compound & space group & case & method & volume [Å³/atom] \\
\hline
HfTaC2 & R-3m, #166 & - & optB88-vdW & 11.8 \\
ordered Si1.5Ge0.5C & Imm2, #44 & ε_[100] = -1.6%, uniaxial & PET-MAD-S 1.6 (machine-learned potential) & 12.9 \\
Ba2SrTi3O9 & P3m1, #156 & (001) in-plane biaxial strain of -0.75% & MACE-MPA-0 (machine-learned potential) & 13.0 \\
Sn5MgO6 & P4mm, #99 & - & rev-vdW-DF2 & 17.9 \\